[r²SCAN] In2AlGaS6 in R3 (remark: doubtful: it includes the strain energy of another functional's geometry): formation energy referenced to the R32 phases of InGaS3 and InAlS3 = -0.538 meV atom⁻¹